When a surface Ru atom (bonded to 2 H and 9 Ru; 0.1 Å below the adsorbate-free surface's top heavy atom) beside reacted NH (turned into NH2 (with H from the slab, on Ru)) on Ru(0001) with 1 ML of H in fcc sites (coverage 0.99 per nm²) is calculated with PBEsol ΔSCF on r²SCAN+rVV10 geometries (remark: other products may be lower), the core-level Ru 3d5/2 binding energy (from the Fermi level, calibrated to one measured line) is 279.72 eV and the core-level Ru 3d5/2 binding-energy shift (relative to the substrate's own line) is -0.27 eV.
We ran RPBE ΔSCF on r²SCAN+rVV10 geometries on RuAl(110) (clean surface) (remark: its lab check passed, but had no case like this; its calibration, in a metal, may not carry over) and found that its core-level Ru 3d5/2 binding energy (interior line, in the bulk, from the Fermi level, calibrated to one measured line) is 278.71 eV and its core-level Al 2p3/2 binding energy (interior line, in the bulk, from the Fermi level, calibrated to one measured line) is 71.71 eV.